First-principles data

rev-vdW-DF2 predicts that MoO2Br adsorbed on Si-terminated Mo3Si(110) precovered with 20.7 Si per nm² (1.35 nm² cell) (remark: the surface itself rearranges; the layer rearranges into a lower form than its reference; an adsorbed state may be short-lived; the layer is metastable) has a net charge of the adsorbed species by Bader analysis of -1.82 e, a ΔΦ_ads of 0.44 eV and a highest harmonic vibrational frequency of the adsorbate of 612 1/cm. transition-state theory on HSE06-D3(BJ)//r2SCAN+rVV10 gives the etch step (*Ge)2(*GeH)GeCl + HCl(g) → (*Ge)(*GeH)GeCl2 + *GeH (HCl breaking the Ge-Ge back bond) on Ge(100)-(2×1), with one H on each dimer atom (1.28 nm² cell) (remark: r2SCAN+rVV10 missed its lab check on barriers) a common logarithm of the rate in s⁻¹ per empty site for crossing the barrier from the gas at 1 Torr and 25 °C of -18.9, a common logarithm of the rate in s⁻¹ per empty site for crossing the barrier from the gas at 1 Torr and 250 °C of -9.5, a common logarithm of the rate in s⁻¹ per empty site for crossing the barrier from the gas at 1 Torr and 600 °C of -4.4, a common logarithm of the rate coefficient in s⁻¹ for crossing the barrier from the adsorbed state at 25 °C of -14.4, a common logarithm of the rate coefficient in s⁻¹ for crossing the barrier from the adsorbed state at 250 °C of -3.0 and a common logarithm of the rate coefficient in s⁻¹ for crossing the barrier from the adsorbed state at 600 °C of 3.1. DFT-HSE06 gives interstitial Mo inside the layer in free-standing monolayer MoSi2N4 (remark: the same atoms are lower as another defect; such values missed their lab check) a charge-state transition level (0/+) referenced to the VBM of 0.70 eV, a donor ionization energy (0/+) of 1.59 eV, a (+1/0) charge transition level relative to the vacuum level of -5.10 eV, an acceptor ionization energy (-/0) of 2.58 eV, a charge-state transition level (-/0) under the CBM of -0.29 eV and a (0/-1) charge transition level relative to the vacuum level of -3.22 eV. HISS predicts that interstitial carbon near the 4H-SiC(112̄0)/SiO₂ interface (in amorphous SiO₂, 4.6 Å from interface 2, coordinated by 1 O and 1 Si in charge state +2 and by 1 O and 2 Si in charge state -2) (remark: one site in one model; includes a wider rearrangement of the stack; not converged with the cell's size; the same calculation in HSE06 missed its lab check) has a thermodynamic transition level ε(0/-1) relative to the 4H-SiC valence band maximum of 2.78 eV.